* diamond cubic Si (Fd-3m), Al on Si's site next to Al on Si's site, charge -1, spin 1/2, about D3d symmetry, nucleus: Si with 3 Si at 2.34 to 2.35 Å and 1 Al at 2.40 Å, 2.4 Å from the atom with the most spin, mean of 6 alike: DD-PBE0 on HSE06 geometries (remark: the isotropic part lacks core polarization) isotropic ²⁹Si hyperfine coupling a -7.54 MHz, axial ²⁹Si hyperfine coupling b (A∥ = a + 2b) -2.84 MHz
* β-Si3N4, Ta in an interstitial position, charge +3, spin 1, about S6 symmetry, nucleus: Si with 4 N at 1.73 to 1.75 Å, 5.77 Å from the atom with the most spin, mean of 6 alike: DD-PBE0 on HSE06 geometries (remark: the isotropic part lacks core polarization) isotropic ²⁹Si hyperfine coupling a -0.37 MHz, axial ²⁹Si hyperfine coupling b (A∥ = a + 2b) -0.10 MHz
* 4H-SiC, O in an interstitial position, 4H polytype, charge -1, spin 1/2, about Cs symmetry, nucleus: Si with 1 O at 1.63 Å and 3 C at 1.86 to 1.88 Å, with the most spin: DD-PBE0 on HSE06 geometries (remark: this charge is never the stable one; probably depends on the cell's size; the isotropic part lacks core polarization) isotropic ²⁹Si hyperfine coupling a -108 MHz, axial ²⁹Si hyperfine coupling b (A∥ = a + 2b) -17.8 MHz